| Crystal | Space group | Theory | CBM effective mass [mₑ] |
|---|---|---|---|
| anti-PbCl2-type dirubidium sulfide | - | r²SCAN+rVV10 | 0.32 |
| Ca2YRuO6 | P21/c | r2SCAN meta-GGA | 1.20 |
| (PCl4)(Cl3) | P-42_1m | r²SCAN+rVV10 | 2.60 |
| Ba4Se3S | Cmmm | r²SCAN+rVV10 | 0.43 |